Computed values

Formula & Case & Method & Remark & C_Q (e²qQ/h) of ⁶⁷Zn [MHz] & η (EFG) \\
\hline
InGaZnO4 (amorphous, low density, 5.24 g/cm³) & Zn atom (neighbours O at 1.93, 1.95 and 1.99 Å; H at 1.72 Å; nearest metal Zn at 2.85 Å; 1.72 Å from the defect) at an O vacancy holding one H (charge -1; as H on metal; the missing O was bonded to 2 In and 2 Zn; nearest metals Zn at 2.1 Å, In at 2.2 Å, In at 2.3 Å, Zn at 2.3 Å and Ga at 3.4 Å) & LAK on r2SCAN geometries & such values missed their lab check; a learned potential made the glass; it may ionize in a larger cell; metals trap two of the electrons, and in HSE06 such forms are almost never as stable as charge +1 & 16.6 & 0.81 \\